LAK run on (11-20)-oriented trigonal MgHg2S3 surface (space group P3m1, #156), 6.2 Å film finished: electron affinity = 4.19 eV
r2SCAN run on CsKAgSbCl6 (space group F-43m) finished: formation energy = -1.47 eV per atom